{"compound": "an O vacancy with added N near the interface of amorphous Al2O3 on bixbyite In2O3(001)", "system": "2.4 Å into the bixbyite In2O3 from interface 1", "method": "TASK", "remark": "one site in one model; the same calculation in HSE06 missed its lab check", "thermodynamic charge transition level ε(+3/0) above the valence-band maximum of bixbyite In₂O₃ [eV]": 0.75, "thermodynamic charge transition level ε(0/-1) above the valence-band maximum of bixbyite In₂O₃ [eV]": 1.23}